DD-PBE0 on HSE06 geometries predicts that Sn on Y's site in cubic Y2O3 in Ia-3 (charge -2, spin 1/2, on the Y site with 6 O at a mean 2.28 Å, about C3 symmetry, nucleus: Sn with 3 O at 2.39 to 2.40 Å, part of the defect and with the most spin) (remark: this charge is never the stable one) has a net unpaired spin inside the atomic Voronoi polyhedron of 0.428 electrons. PBEsol ΔSCF on r2SCAN+rVV10 geometries predicts that a surface O atom (bonded to H and 2 Hf, and to Hf of the adsorbate; 0.1 Å above the adsorbate-free surface's top heavy atom) beside intact adsorbed HfCl4 on surface-hydroxylated m-HfO2(001) (7.6 OH_br/nm²) (0.95 nm⁻² coverage) (remark: its lab check passed, but had no case like this; partly dissociated, with a bond stretched by over 18%) has an E_B(O 1s) (adsorbate-free surface E_vac = 0, calibrated to one experimental line) of 537.25 eV and an O 1s core-level shift with respect to the substrate line of 1.84 eV. DD-PBE0 on HSE06 geometries predicts that Fe on Ga's site next to In on Ga's site in wurtzite GaN in P63mc (charge +1, spin 2, about Cs symmetry, nucleus: Ga with 4 N at 1.94 to 1.98 Å, 3.17 Å from the atom with the most spin, mean of 2 alike) (remark: the isotropic part lacks core polarization) has a ⁶⁹Ga isotropic hyperfine coupling of 14.0 MHz and a dipolar hyperfine coupling T(⁶⁹Ga) (A∥ = A_iso + 2T) of 1.07 MHz. HSE06-D3(BJ)//r2SCAN+rVV10 predicts that the reaction O-H* + InMe2(dmp) → O-InMe(dmp)* + CH4 (first ligand exchange; dmp = 3-dimethylaminopropyl) on hydroxylated rutile-SnO2(110) carrying 4.7 terminal OH nm⁻² and 4.7 bridging OH nm⁻² (1.29 nm² supercell) (remark: r2SCAN+rVV10 missed its lab check on barriers; a barrierless path may exist; a higher saddle may lie on the way; other bonds change too; sensitive to the slab's thickness) has an activation barrier from the adsorbed state of 0.29 eV, a transition-state energy relative to the separated reactants of -0.47 eV, an E_b,rev referenced to the adsorbed products of 1.72 eV and an overall energy barrier including desorption (largest rise from any state to a later one) of 0.29 eV. PBEsol on HSE06 geometries predicts that Ta at the Al position in wurtzite AlN (charge 0, spin 1, about C3v symmetry, nucleus: Al with 4 N at 1.86 to 1.90 Å, 3.19 Å from the atom with the most spin, mean of 6 alike) (remark: the isotropic part lacks core polarization) has a ²⁷Al Fermi contact coupling A_iso of 10.3 MHz and a ²⁷Al anisotropic hyperfine constant b (A∥ = a + 2b) of 0.71 MHz. DFT-HSE06 gives Bi at the Sr position in cubic TiSrO3 (remark: a further charge may be stable) a highest thermodynamically stable charge state of 1 e and a lowest stable charge state q of 0.00 e. DFT-r2SCAN predicts that oxygen interstitial close to the amorphous ZrO2/amorphous Al2O3 interface (0.2 Å into the amorphous Al2O3 from interface 2, bonded to 1 Al + 1 O + 2 Zr at charge 0, bonded to 1 Al + 2 Zr at charge -2, Fermi level at the VBM of amorphous ZrO2, against O2 molecules) (remark: one site in one model; not checked against measurements) has a formation energy, charge state 0 of 0.61 eV and a formation energy, charge state -1 of 2.05 eV. DFT-r2SCAN predicts that an O atom (bonded to 1 In and 2 Zn; 3.45 Å from the defect) at interstitial H (charge +1; as a hydroxyl; nearest metals Zn at 2.5 Å, In at 2.6 Å, In at 2.7 Å, Zn at 2.9 Å and In at 3.1 Å) in amorphous In-Ga-Zn oxide (In:Ga:Zn = 2:1:2) (remark: not checked against measurements; a learned potential made the glass; without the cell's charged background, about 0.2 eV higher per unit of positive charge; with the core hole its sign may differ) has an O 1s binding energy shift without final-state effects, relative to the O average in the defect-free film of -0.60 eV and an initial-state O 1s core-level binding energy shift relative to the same atom in the defect-free structure of 0.16 eV. binary-encounter-Bethe (BEB) theory on Hartree-Fock orbitals with an ωB97M-V threshold predicts that gaseous TeO2Cl2 (name: dichlorodioxotellurium) (remark: not checked against measurements) has a σ_ion (total, electron impact, 12 eV) of 0.0169 Å², a σ_ion (total, electron impact, 15 eV) of 0.470 Å² and a σ_ion (total, electron impact, 20 eV) of 2.84 Å². DFT-r2SCAN gives a Zn atom (bonded to 4 O at 1.91 to 2.18 Å) in a-GaZnO (Ga:Zn = 1:5) (defect-free, melt-quenched sample 4) (remark: such values missed their lab check; a learned potential made the glass; the sign means little, as η is near 1) a C_Q (e²qQ/h) of ⁶⁷Zn of 24.5 MHz and an EFG asymmetry parameter η of 0.98. ωB97M-V/SMD//B3LYP-D4 with 12 explicit outer waters predicts that the aqueous equilibrium [Cr(C2H8N2)(H2O)4]³⁺ + C2H8N2 ⇌ [Cr(C2H8N2)2(H2O)2]³⁺ + 2 H2O (ligand, in any protonation state: ethylenediamine) (remark: this method missed its lab check; the method's mean absolute error on like measurements is 2.5 log units; a structure keeps a stray imaginary mode) has a binding constant expressed as log10 K at 25 °C of 10.9 and a standard reaction Gibbs energy at 25 °C of -62.2 kJ mol⁻¹. DFT-HSE06 predicts that a Si vacancy with 2 N in place of 2 C beside it near the interface of nitrided SiO2 on the polar faces of 4H-SiC (depth 3.2 Å into 4H-SiC measured from interface 1, the (0001) Si face of 4H-SiC facing nitrided SiO2) (remark: one site in one model) has a net spin polarization N↑ − N↓ in charge state -1 of 1 Bohr magnetons and a Hirshfeld spin population of the most spin-polarized atom, C, charge state -1 of 0.57 Bohr magnetons.